rhombohedral ordered Sc0.5Al0.5N in R3m, rhombohedral, neutral interstitial Al, 28-atom cell, from the pure elements
functional: DFT-r2SCAN
defect formation enthalpy ΔHf: 3.18 eV